Computed values

Formula  Space group  Theory  Result
tetragonal Sn<sub>3</sub>ZnPt<sub>12</sub>  #123  r2SCAN  elastic tensor component C<sub>11</sub> 311 GPa; elastic tensor component C<sub>12</sub> 182 GPa; elastic tensor component C<sub>13</sub> 183 GPa; elastic tensor component C<sub>33</sub> 305 GPa; elastic tensor component C<sub>44</sub> 82.3 GPa; elastic tensor component C<sub>66</sub> 81.4 GPa
KTlCrO4  Cmcm  r2SCAN  calculated min. direct gap (incl. SOC) 2.09 eV